1. hexagonal Co7Ge2Si2 (space group P-6m2): OFR2 density of states within about 0.4 eV of the Fermi level 0.971 states/eV per atom, spin polarisation near the Fermi level -38.32 %, largest spin moment on one atom 1.453 μB
2. tetragonal Ag2MgGeO4 (space group I-4): SevenNet-0 (machine-learned potential) bulk modulus 86 GPa
3. Nb4N5 (space group I4/m), O substituting for N (5-fold site), 1 in 20: hybrid DFT (HSE06) substitution energy -1.8 eV
4. rhombohedral CrCsSe2 (space group R-3m), (11-20) facet, thickness t = 3.9 Å: PBEsol+DMFT computed band gap 0.0 eV
5. PdSe6I2 (space group P-1): rVV10 mean electron mass 0.55 m_e
6. Co2TiSi, (110) film, approximately 8 Å thick, with Ni on the outermost Co sites: DFT-PBEsol mean distance to the nearest neighbour 2.409 Å, height between the outermost atoms 6.234 Å, distance from a replaced site to the nearest atom of the rest of the film 2.373 Å
7. MgZr3N4 (space group I4/mmm), (100) surface, 6.8 Å film: DFT-PBEsol surface energy 1.5 J/m2
8. Sc8Ir4ZnIn (space group C2/m): DFT (r2SCAN) mean distance from In to its 14 nearest neighbours 3.049 Å, mean distance from Zn to its 14 nearest neighbours 3.014 Å
9. tetragonal SnPtMg2 (space group P4/mmm), (110) facet, thickness t = 6.6 Å: DFT (r2SCAN) mean distance to the nearest neighbour 2.807 Å, distance between the film's outermost nuclei 4.833 Å, shortest distance between two atoms 2.595 Å
10. rhombohedral ordered Mg0.25Zn0.75Rh (space group R-3m), (11-20) facet, thickness t = 8.5 Å: DFT (r2SCAN) work function 4.6 eV
11. double perovskite strontium aluminum tantalate, Pb-on-Ta substitution (Pb_Ta), 1 out of 4: DD-RSH-CAM (remark: doubtful: the run may have ended in a false, metastable or unconverged electronic or spin state) computed gap between filled and empty levels 0.000 eV, largest spin moment on one atom 0.083 μB
12. tetragonal Co2CaSiP (space group I4mm), (100) facet, thickness t = 3.8 Å: r2SCAN+rVV10 surface energy 2.0 J/m2
13. tetragonal Zr2Mn2CGe2 (space group I4/mmm), (100) facet, thickness t = 9.5 Å: DFT-PBEsol computed band gap 0.0 eV
14. PuPd2Si2 (space group I4/mmm), (100) surface, 4.0 Å film: TASK (remark: not the ground state) work function 3.8 eV
15. orthorhombic Ga2NiIr2Ti3Si (space group Amm2): r2SCAN+rVV10 energy of mixing from Ti3Ir2NiGa3 and Ti3Ir2NiSi3 in the P-62m structure -21.13 meV/atom
16. SrPdAgSi2 (space group I-4m2): hybrid DFT (HSE06) (remark: doubtful: it includes the strain energy of another functional's geometry) energy of formation -0.5 eV/atom